Simulation summary

compound, symmetry, system, functional, mean radial shift ⟨Δr⟩ of the defect's first neighbours (negative if inward) [Å], maximum atomic displacement in the host lattice [Å]
ordered Ga₀.₅Al₀.₅Sb, No. 156, "neutral Sb-on-Ga antisite (SbGa) (site 3 of 3), periodic cell with 36 atoms", DFT-PBEsol, 0.263, 0.316